Crystal; Space group; Case; Theory; Remark; Result
Cd₃ZnTe₄; Cmmm, orthorhombic; -; LAK; doubtful: it includes the strain energy of another functional's geometry; formation energy -0.27 eV atom⁻¹
GeGa₂Te₄; R-3m, rhombohedral; (0001) in-plane biaxial strain of +2.4%; rev-vdW-DF2; -; V/N 27.3 Å³ per atom
Sr3SnZr2O9; Cmmm; at 12 GPa; r²SCAN+rVV10; -; directionally averaged hole effective mass (harmonic mean) 1.148 m_e
Pd₄GeSi₃; Pm, monoclinic; -; PET-OMat-S (machine-learned potential); -; lowest zone-centre optic mode frequency (negative when imaginary) 81.86 cm⁻¹